DFT results

DFT-HSE06 predicts that interstitial Si near the interface of SiO2 on Si3N4 (6.6 Å into the amorphous Si3N4 from interface 2, bonded to 4 N at charge +4, bonded to 1 H + 2 N + 1 Si at charge -2) (remark: one site in one model; a metastable level; its rebonding leaves an atom further out short of a bond; the defect moves or rebonds away from this site; not converged with the cell's size; this method missed its lab check) has an ε_vert(+1→+2) − E_VBM(a-Si3N4) of 0.70 eV, a relaxation energy after the vertical transition from charge +1 to +2 of 1.43 eV and a ΔQ (+2/+1) of 3.2 amu^½ Å.